Formula & Case & Theory & Remark & Result \\
\hline
the aqueous cleavage of the Si-N bond of Si(CH3)(OH)2-NHSiH3 (a cluster model of SiCN) by H3PO4 with H3O⁺ & 3 further explicit waters, etchant at 1 mol/L, its parts already together, associative path & r2SCAN-D4/SMD//B3LYP-D4 & this method missed its lab check; ωB97M-V's Si-N barriers are far below those from measured etch rates & overall free-energy barrier ΔG‡ (25 °C, largest climb from the reactants or any earlier minimum) 38.6 kJ/mol; base-10 logarithm of the per-bond Eyring rate in s⁻¹ at 25 °C and a pre-associated etchant concentration of 1 mol L⁻¹ 6.0 \\
reaction AlH(CH₃)₂* → AlH(CH₃)* + CH₃* on Al-terminated Al₃Ta(110) precovered with 8.6 CH₃O per nm² & in-plane cell area 1.4 nm² & harmonic transition-state theory on RPBE//rev-vdW-DF2 & the surface itself rearranges; the layer rearranges into a lower form than its reference; an adsorbed state may be short-lived; the layer rearranges into a higher form than its reference, and a lower one may exist; the layer has a lower arrangement that the search missed; only an estimate, as no saddle converged & log10(k_rev/s⁻¹) at 300 °C, per site at unit coverages 2.2 \\
InAlP2 (P-4m2) with C on 6.25% of the In sites (6.8×10²⁰ cm⁻³) & ordered alloy, periodic array of neutral dopants, at the undoped r2SCAN lattice, site symmetry m, no spin-orbit coupling & r2SCAN & not checked against measurements; another form is close in energy, and other methods may prefer it & total magnetic moment per dopant 1 μB; C local moment 0.36 μB; magnetic moment on the nearest neighbors of C 0.04 μB \\
SiO₂ on pseudomorphic Si₀.₅Ge₀.₅(001) with the in-plane lattice constant of Si & Si dangling bond (backed by two Si and one Ge, a centre of the Pb family) near the interface, 0.9 Å into the Si0.5Ge0.5 from interface 1, total charge 0, reaction: Si• + NH3 → Si-NH2 + H & r2SCAN+rVV10 & one path at one site in one model; the bonds that change differ from those named; the released atom ends up bonded, not free; may include a change elsewhere in the stack; not checked against measurements & energy of the transition state with respect to the neutral dangling bond plus free NH₃ 0.34 eV \\